Simulation summary

Q: What does DFT (r2SCAN) give for an O atom (bonded to 1 In and 2 Ga; 3.34 Å from the defect) at an O vacancy (charge +2; the missing O was bonded to 1 In, 1 Ga and 1 Zn; nearest metals Zn at 2.5 Å, In at 2.8 Å, Ga at 2.9 Å, Ga at 3.2 Å and Zn at 3.3 Å) in non-crystalline In–Ga–Zn oxide with [In]:[Ga]:[Zn] = 1:2:1 (remark: not checked against measurements; a learned potential made the glass; without the cell's charged background, about 0.2 eV higher per unit of positive charge; with the core hole its sign may differ)?
A: The initial-state O 1s core-level binding energy shift relative to the O average in the defect-free film is 0.39 eV and the change in the atom's initial-state O 1s binding energy on introducing the defect is 0.19 eV.